Computed values

B2GP-PLYP-D3(BJ)//ωB97X-D3(BJ) gives gaseous Ti(NEt2) (name: (diethylamido)titanium) (remark: not checked against measurements; a ground state's spin is unsure; an electronic state is unsure) an ionization energy (adiabatic, cation rearranged) of 5.49 eV, a vertical electron affinity EA_v of 0.42 eV and an EA_adiab of 0.66 eV.
r2SCAN-D4//ωB97X-D3(BJ) predicts that gaseous WO(NH2) (name: amidooxotungsten) (remark: not checked against measurements; a ground state's spin is unsure) has an IP_ad of 7.60 eV, an EA_adiab of 0.96 eV and a vertical detachment energy of the anion of 1.02 eV.
ωB97M-V//ωB97X-D3(BJ) gives gaseous CH3CH2CO (remark: not checked against measurements) an IP_ad of 6.72 eV.
CCSD(T)//ωB97X-D3(BJ) gives gaseous PdF3 (name: palladium trifluoride) (remark: not checked against measurements; a ground state's spin is unsure) an IP_ad of 12.33 eV.
ωB97M-V//ωB97X-D3(BJ) gives gaseous AsCl(SMe) (name: chloro(methanethiolato)arsenic) (remark: not checked against measurements) an IP_ad of 7.59 eV.
ωB97M-V//ωB97X-D3(BJ) gives gaseous Ge(Me-amd) (name: (N,N'-dimethylacetamidinato)germanium) (remark: not checked against measurements) an IP_ad of 5.61 eV.
r2SCAN-D4//ωB97X-D3(BJ) predicts that gaseous N2 (name: nitrogen) has an IP_ad of 15.56 eV.
ωB97M-V//ωB97X-D3(BJ) predicts that gaseous GaMe2(CO) (name: carbonyldimethylgallium) (remark: not checked against measurements) has an IP_ad of 5.81 eV.
ωB97M-V//ωB97X-D3(BJ) predicts that gaseous Ge(SiH3)2 (name: bis(silyl)germanium) (remark: not checked against measurements) has an IP_ad of 7.76 eV, a vertical electron affinity EA_v of 1.69 eV, an EA_adiab of 1.93 eV and a vertical detachment energy of the anion of 2.09 eV.
r2SCAN-D4//ωB97X-D3(BJ) predicts that gaseous CH2=C=CH2 (name: allene) has an IP_ad of 9.30 eV.
PBE0-D3(BJ)//ωB97X-D3(BJ) gives gaseous ZnFI (name: fluoroiodozinc) (remark: not checked against measurements) an IP_ad of 10.13 eV and an EA_adiab of 1.19 eV.
ωB97M-V//ωB97X-D3(BJ) predicts that gaseous Ti(CH2SiMe3)Cl2 (name: dichloro(trimethylsilylmethyl)titanium) (remark: not checked against measurements) has an ionization energy (adiabatic, cation rearranged) of 6.90 eV.
B2GP-PLYP-D3(BJ)//ωB97X-D3(BJ) gives gaseous LaBr2 (name: lanthanum dibromide) (remark: not checked against measurements) an IP_ad of 5.95 eV, a vertical electron affinity EA_v of 1.25 eV, an EA_adiab of 1.37 eV and a vertical detachment energy of the anion of 1.42 eV.
r2SCAN-D4//ωB97X-D3(BJ) predicts that gaseous Si(SiH3)F2 (name: difluoro(silyl)silicon) has an IP_ad of 7.62 eV.
B2GP-PLYP-D3(BJ)//ωB97X-D3(BJ) gives gaseous BOCl2 (name: dichlorooxoboron) (remark: not checked against measurements) an ionization energy (adiabatic, cation rearranged) of 10.56 eV, a vertical electron affinity EA_v of 3.59 eV, an EA_adiab of 4.16 eV and a vertical detachment energy of the anion of 4.77 eV.
r2SCAN-D4//ωB97X-D3(BJ) predicts that gaseous MeCpH (name: 1-methylcyclopentadiene) has an IP_ad of 7.66 eV.
ωB97M-V//ωB97X-D3(BJ) gives gaseous GeCl3(NHtBu) (name: (tert-butylamino)trichlorogermane) (remark: not checked against measurements; the ion is at best metastable) an IP_ad of 8.78 eV.
ωB97M-V//ωB97X-D3(BJ) gives gaseous PCl(SH) (name: chloro(sulfanyl)phosphorus) (remark: not checked against measurements) an IP_ad of 7.84 eV.
r2SCAN-D4//ωB97X-D3(BJ) predicts that gaseous AlMe(NMe2)2 (name: bis(dimethylamido)(methyl)aluminium) (remark: not checked against measurements) has an IP_ad of 7.20 eV.
PBE0-D3(BJ)//ωB97X-D3(BJ) predicts that gaseous ZrF3Cl (name: chlorotrifluorozirconium) (remark: not checked against measurements) has an IP_ad of 11.84 eV, an EA_adiab of 0.85 eV and a vertical detachment energy of the anion of 2.06 eV.
CCSD(T)//ωB97X-D3(BJ) gives gaseous GaO2 (name: gallium dioxide) (remark: not checked against measurements; a ground state's spin is unsure) an IP_ad of 10.59 eV.
ωB97M-V//ωB97X-D3(BJ) gives gaseous CF3OCCF2 (remark: not checked against measurements) an IP_ad of 8.83 eV.
PBE0-D3(BJ)//ωB97X-D3(BJ) predicts that gaseous PhPO3H2 (name: phenylphosphonic acid) (remark: not checked against measurements) has an IP_ad of 9.17 eV.
PBE0-D3(BJ)//ωB97X-D3(BJ) predicts that gaseous Sn(O)Me2 (name: dimethyloxotin) (remark: not checked against measurements; the ion is at best metastable) has an IP_ad of 8.05 eV.
ωB97M-V//ωB97X-D3(BJ) gives gaseous WO2(OiPr) (name: isopropoxodioxotungsten) (remark: not checked against measurements) an IP_ad of 8.65 eV.
ωB97M-V//ωB97X-D3(BJ) predicts that gaseous ClO (name: chlorine monoxide) has an IP_ad of 10.82 eV and an EA_adiab of 2.19 eV.
r2SCAN-D4//ωB97X-D3(BJ) predicts that gaseous GaH2(NH2) (name: amidodihydridogallium) (remark: not checked against measurements) has an IP_ad of 9.02 eV.
B2GP-PLYP-D3(BJ)//ωB97X-D3(BJ) gives gaseous CoF(NH2) (name: amidofluorocobalt) (remark: not checked against measurements; a ground state's spin is unsure) an IP_ad of 9.30 eV.
ωB97M-V//ωB97X-D3(BJ) predicts that gaseous CF3CFI (remark: not checked against measurements) has an IP_ad of 8.57 eV.
B2GP-PLYP-D3(BJ)//ωB97X-D3(BJ) predicts that gaseous ScF3 (name: scandium trifluoride) (remark: this method's mean absolute error is over its lab check's limit) has an IP_ad of 13.22 eV.
ωB97M-V//ωB97X-D3(BJ) predicts that gaseous Cl (name: chlorine atom) (remark: not checked against measurements) has an IP_ad of 12.99 eV.
PBE0-D3(BJ)//ωB97X-D3(BJ) predicts that gaseous BMe(NMe2)2 (name: bis(dimethylamino)(methyl)borane) (remark: not checked against measurements) has an IP_ad of 7.36 eV.